Simulation summary

* Au3 Nb1 in P6$_3$/mmc, hexagonal: WC density of electronic states g(E) within roughly 0.2 eV on either side of the Fermi level 0.963 states/eV per atom
* V1 W3 in Immm, orthorhombic: HSE06 density of electronic states g(E) within roughly 0.2 eV on either side of the Fermi level 0.328 states/eV per atom, Fermi velocity averaged over the Fermi surface 8.087 10⁵ m/s
* Ir1 Mo1 Ni1 W1 in Pmmm, orthorhombic: HSE06 density of electronic states g(E) within roughly 0.2 eV on either side of the Fermi level 0.450 states/eV per atom, Fermi velocity averaged over the Fermi surface 5.445 10⁵ m/s
* Cu4 Hf1 Pt1 in F$\bar{4}$3m, cubic: WC density of electronic states g(E) within roughly 0.2 eV on either side of the Fermi level 0.436 states/eV per atom
* CdMoN2 in P63mc: r2SCAN density of electronic states g(E) within roughly 0.2 eV on either side of the Fermi level 0.137 states/eV per atom, shear modulus (VRH average) 90.13 GPa, E$_{Hill}$ 235.7 GPa, stiffness matrix element C11 398.6 GPa, stiffness matrix element C12 142.2 GPa, stiffness matrix element C13 83.79 GPa
* Cu1 Hf1 in P4/nmm, tetragonal: HSE06 density of electronic states g(E) within roughly 0.2 eV on either side of the Fermi level 0.445 states/eV per atom, Fermi velocity averaged over the Fermi surface 5.238 10⁵ m/s, shear modulus (VRH average) 60.19 GPa, E$_{Hill}$ 155.8 GPa, stiffness matrix element C11 191.3 GPa, stiffness matrix element C12 79.47 GPa
* Be1 Li1 P1 in P$\bar{6}$m2, hexagonal: r2SCAN density of electronic states g(E) within roughly 0.2 eV on either side of the Fermi level 0.164 states/eV per atom, Fermi velocity averaged over the Fermi surface 13.26 10⁵ m/s
* C2 Co4 Cu1 Fe1 Sc2 in I4/mmm, tetragonal: PBEsol density of electronic states g(E) within roughly 0.2 eV on either side of the Fermi level 0.596 states/eV per atom
* Ca1 Co1 Ge2 Mn1 in I$\bar{4}$m2, tetragonal: PBEsol density of electronic states g(E) within roughly 0.2 eV on either side of the Fermi level 0.506 states/eV per atom, spin polarization near the Fermi level -21.10 %, max. atomic spin moment m$_s$ 2.394 Bohr magnetons
* Mo1 N3 Ta2 in R32, rhombohedral: r²SCAN-L density of electronic states g(E) within roughly 0.2 eV on either side of the Fermi level 0.408 states/eV per atom
* Li2 Ni3 Si1 in R$\bar{3}$m, rhombohedral: r²SCAN+rVV10 density of electronic states g(E) within roughly 0.2 eV on either side of the Fermi level 0.430 states/eV per atom
* S1 Te2 Zn3 in P$\bar{3}$m1, trigonal: MS-B86bl density of electronic states g(E) within roughly 0.2 eV on either side of the Fermi level 0.333 states/eV per atom